r²SCAN with semicore states run on amorphous InGaZnO4, In atom (bonded to 5 O at 2.07 to 2.37 Å), defect-free, quenched sample 3 (remark: such values missed their lab check, which had only other elements; a learned potential made the glass) finished: C_Q (e²qQ/h) of ¹¹⁵In = 159 MHz